We ran r2SCAN+rVV10 on Be and Si co-doped wurtzite GaN (8.33% and 8.33% of cation sites, respectively) (stress-free, single Ga40Be4Si4N48 special quasirandom structure, collective polarization reversal through the hexagonal-BN-like intermediate) (remark: this method missed its lab check; real films switch at far lower fields) and found that its homogeneous-switching coercive field from the path's steepest slope, forward is 37.7 MV/cm and its theoretical intrinsic coercivity from the steepest slope of the polarization-reversal path, backward is 37.5 MV/cm.
When C_Ga near the Si3N4/GaN polar-face interfaces (Ga-face GaN(0001)/Si3N4, interface no. 1, 0.5 Å on the GaN side) is calculated with HSE (remark: one site in one model; includes a wider rearrangement of the stack; this method missed its lab check), the Fermi level position above the GaN VBM where the stable charge state changes between +1 and -1 is 2.97 eV.
When an O vacancy with added 2 H near the interface of amorphous HfO2 on amorphous SiO2 (5.5 Å into the amorphous SiO2 from interface 1) is calculated with HISS (remark: one site in one model; a metastable level in HSE06; the same calculation in HSE06 missed its lab check), the (+1/0) charge transition level above the VBM of amorphous HfO2 is 1.00 eV.
When the reaction O-Mn(EtCp)* + H2S → O-Mn(SH)* + EtCpH (co-reactant's ligand exchange; following O-H* + Mn(EtCp)2 → O-Mn(EtCp)* + EtCpH; the grafted Mn is bonded to one O and one OH of the surface) on α-cristobalite SiO2(101) with 4.9 single silanols per nm² (1.63 nm² cell) is calculated with ωB97M-V//r2SCAN+rVV10 (remark: not checked against measurements), the adsorption energy before reaction (negative if bound) is -0.49 eV, the ΔE_rxn from the separated reactants to the separated products is 0.26 eV, the E(separated products, best site found) − E(separated reactants) is 0.03 eV, the E_rxn with the gaseous product still adsorbed, relative to the separated reactants is -0.63 eV and the ΔE_des of the gaseous product is 0.89 eV.
We ran HSE06 ΔSCF on r2SCAN+rVV10 geometries on a surface Ti atom (bonded to 5 O, and to Cl of the adsorbate; 0.7 Å below the adsorbate-free surface's top heavy atom) beside intact adsorbed AlMe2Cl on bare anatase TiO2(101) (coverage 0.86 per nm²) (remark: its lab check passed, but had no case like this; less sure, as electrons probably drifted into a level that the hole pulls down; less sure for a transition metal in a compound) and found that its Ti 2p3/2 binding energy shift relative to the substrate peak is -0.02 eV.
When the oxidative addition reaction CoCl2 + CH4 → CoH(CH3)Cl2 in the gas phase is calculated with ωB97M-V on a saddle from the learned potential OrbMol-v2 (remark: not checked against measurements; DFT didn't confirm this saddle), the transition-state electronic energy relative to the separated reactants (quartet path) is 323.2 kJ/mol.
We ran ωB97M-V/SMD//B3LYP-D4 on the aqueous cleavage of the Ge-Ge bond of GeH(OH)2-GeH3 (a cluster model of germanium) by HF with H3O⁺ (3 further explicit waters, etchant at 1 mol/L, its parts already together, an alternative to the lowest path found, associative path) (remark: this method missed its lab check; ωB97M-V's barriers for Ge and SiGe are far above those from measured etch rates) and found that its free energy of activation ΔG_act (25 °C, max. rise from reactants or any prior minimum) is 161.7 kJ/mol.
We ran rev-vdW-DF2 on Cl transfer from adsorbed Al(acac)Cl to the Al/Ru-terminated RuAl(110) surface to leave adsorbed Al(acac) (acac: acetylacetonate) (remark: this method missed its lab check) and found that its activation energy from the adsorbed reactant is 0.53 eV.
When NH3 on acac-precovered Rh(211) (1.7 acac/nm²) (1.78 nm² cell, acac: acetylacetonate) is calculated with optB88-vdW//rev-vdW-DF2 (remark: the same calculation in rev-vdW-DF2 missed its lab check on clean surfaces), the adsorption energy, with more negative values meaning stronger binding is -1.37 eV.
When atomic I adsorbed on Si-terminated TaSi2(10-12) precovered with 11.8 Si per nm² (1.53 nm² cell) is calculated with rev-vdW-DF2 (remark: this method missed its lab check on clean surfaces; the surface itself rearranges), the change in adsorption energy relative to the clean surface (positive = weaker binding) is 0.13 eV.
We ran r2SCAN molecular dynamics on the recoil ejection of W from the surface of pristine W(110) after an uptake of 1.2 H atoms nm⁻² (W given 11.1 eV along the outward surface normal, 10 W-W and 1 W-H bonds to the rest of the surface, Δz = 1.10 Å below the highest atom, 0.85 nm² cell, 0 K, single run) and found that its upward displacement of the W atom at 164.27 fs is 3.52 angstrom, its upward displacement of the W atom at 211.48 fs is 4.01 angstrom and its upward displacement of the W atom at 267.52 fs is 4.50 angstrom.
We ran r2SCAN with a full core hole on the mean spectrum of 8 random O atoms in a-In-Ga-O (cation ratio In:Ga = 2:1) (quenched structure 7, no defects, broadening of 1 eV, energy axis shifted so the ZnO peak matches experiment) (remark: such values missed their lab check; a learned potential made the glass) and found that its onset energy of the oxygen K-edge NEXAFS spectrum at the 0.25 Mb level is 531.82 eV, its centre of gravity of the oxygen K-edge X-ray absorption spectrum over 528–548 eV is 538.42 eV, its energy of the 1st of 2 peaks in the oxygen K-edge X-ray absorption spectrum is 533.8 eV and its O K-edge absorption peak energy (2nd of 2 peaks) is 538.5 eV.
When Mo(CO)6 adsorbed on the hydroxylated bixbyite In2O3 (111) surface (3.4 bridging OH nm⁻²) (molecular adsorbate, areal density 0.56 nm⁻²) is calculated with r2SCAN+rVV10 (remark: not checked against measurements), the Ead (negative values indicate attraction to the surface) is -0.94 eV.
When polar orthorhombic (Pca21) HfO2 with Gd on 6.25% of the cation sites and compensating vacancies on 1.56% of the O sites ((111) film, +1% biaxial strain, one Hf30Gd2O63 SQS, lowest-barrier unconstrained switching path found, 32 f.u.) is calculated with HSE06 on r2SCAN+rVV10 geometries (remark: not checked against measurements; the saddle is unconfirmed), the ferroelectric switching barrier is 37.0 meV per formula unit.
We ran r2SCAN with HSE06 band edges on a Cr atom occupying a Zn lattice site in zinc-blende ZnS in F-43m (at the chemical-potential limit giving the lowest formation energy, Δμ(Cr) = -0.06 eV, Δμ(Zn) = -0.14 eV (elemental references)) (remark: not checked against measurements) and found that its E_form at the VBM (q = +2) is -0.49 eV, its E_form at the VBM (q = +1) is -0.23 eV, its E_form at the VBM (q = 0) is 0.98 eV, its E_form at the VBM (q = -1) is 3.53 eV and its formation energy for EF in the middle of the band gap is 0.98 eV.
We ran r²SCAN on the Li-Li pair (Li_Zn–Li_Zn) in ZnSe (charge 0, Cs symmetry, local vibrational mode: the 2nd highest of 4) and found that its mode kinetic energy fraction on the defect Li with the longer nearest-neighbor Li–Se distance is 0.94, its greater of the fractional contributions to the mode kinetic energy from the 2 Se neighbours 2.43 Å away from the Li of the defect is 0.03, its fraction of the mode's kinetic energy on a Se atom 2.43 Å from the defect's Li atom (smaller fraction of 2 such atoms) is 0.03 and its angle between the displacement and a ⟨110⟩ direction for the defect Li farther from its nearest Se is 0 deg.